{"compound": "the gas-phase dissociative electron attachment e⁻ + Cu(dmap) → Cu + dmap⁻", "system": "dmap: 1-dimethylamino-2-propoxo", "method": "PBE0-D3(BJ)//ωB97X-D3(BJ)", "remark": "not checked against measurements", "thermodynamic energy threshold E_thr at 0 K [eV]": 1.15}
{"compound": "α-cristobalite SiO2(101) with 4.9 single silanols per nm²", "system": "N atom (in C12H31MoN4; bonded to C and Mo) of the adsorbed product of the step O-H* + Mo(NtBu)2(NMe2)2 → O-Mo(NtBu)(NHtBu)(NMe2)2*, coverage 0.61 per nm²", "method": "HSE06 ΔSCF on r2SCAN+rVV10 geometries", "remark": "not checked against measurements; the product may have lower forms", "core-level N 1s binding-energy shift (relative to N bonded to C and Mo in gaseous Mo(NtBu)2(NMe2)2) [eV]": 1.36}